DFT results

| compound | case | functional | remark | average bond length for the stretching mode [Å] |
|---|---|---|---|---|
| (101)-oriented alpha-cristobalite SiO2 with 4.9 Q3 Si-OH surface sites per nm² | band of the O-H stretch of hydrogen-bonded OH bonded to Si (one mode per cell) at the reacting site after the step O-HfCl3* + H2O2 → O-HfCl2(OOH)* + HCl (earlier: HfCl4 binds at O-H and loses Cl as HCl), 1.6 nm² cell | PBEsol | the product may have lower forms | 0.998 |